At the r²SCAN+rVV10 on rev-vdW-DF2 geometries level, an ordered monolayer of the phosphonic acid C12H27O3P (R-PO(OH)2 → RPO3H* + H*, R = dodecyl, H* on a surface anion) on bare monoclinic ZrO2(001) (2.48 molecules per nm², 2 per cell) (remark: this kind of calculation missed its lab check; such changes were mostly too negative; the surface may rebuild to a lower form; protons moved, so the layer isn't quite the equation's product; includes a rearrangement of the surface) shows a vacuum level shift ΔE_vac on coating, excluding band bending of -1.73 eV.